Simulation summary

Co3Sc2Ge5 (Cmc21, orthorhombic) / anisotropic Eliashberg theory in r2SCAN / superconducting temperature by anisotropic Eliashberg theory in r2SCAN 0.5 K